When the band of the symmetric C-H stretch of CH3 bonded to C (one mode per cell) at the reacting site after the step O-H* + Si(nPr)(OMe)3 → O-Si(nPr)(OMe)2* + MeOH on amorphous SiO2 with 4.1 OH per nm² (1.5 nm² cell) is calculated with PBEsol (remark: one small patch, and a learned potential made the glass; the product may have lower forms), the average interatomic distance in the bonds that stretch is 1.104 Å.
When the band of the Si-H stretch of SiH bonded to three Si (one mode per cell) at the reacting site after the step Si2H6(g) → Si2H5* + H* (at the two atoms of one dimer (bare Si and bare Si)) on (2×1) reconstruction of clean Si(001) (2.4 nm² surface cell) is calculated with r2SCAN+rVV10 (remark: the product may have lower forms), the average interatomic distance in the bonds that stretch is 1.493 Å and the bond-projected interatomic force constant in Cartesian coordinates is 16.0 eV/Å².